First-principles data

Task: estimate the GGA-PBEsol result for FeAsCl [No. 31] (pressurized to 7.5 GPa).
Answer: mean atomic volume 15 Å³ per atom

Q: What does GGA-PBEsol give for Cs2PbO3 [No. 36] (pressurized to 2 GPa) (remark: without LO-TO splitting)?
A: The highest optical phonon frequency at Γ is 586 cm-1.

Task: estimate the r²SCAN result for Mn2TlP3 [P-6m2] (at 9 GPa).
Answer: mean density of states in a window of roughly ±0.2 eV centred on E_F 0.486 states/eV per atom, spin polarisation in the vicinity of the Fermi level -15.50 % and maximum local spin moment 2.040 μB

Task: estimate the GGA-PBEsol result for CsSnClI2 [No. 47] (+0.5% (001) biaxial strain).
Answer: unit-cell parameter a 4.537 Å, b 5.460 Å, lattice parameter c 8.252 Å, density 4.393 g cm⁻³, average nearest-neighbor distance 3.169 Å and minimum distance from Sn to its nearest neighbors 2.730 Å